Simulation summary

Zr2TiCo6P6 in Fmmm was studied in optPBE-vdW (remark: doubtful: it includes the strain energy of another functional's geometry), where its enthalpy of mixing ΔH_mix from the I4/mmm end members ZrCo2P2 and TiCo2P2 equals 3.611 meV atom⁻¹.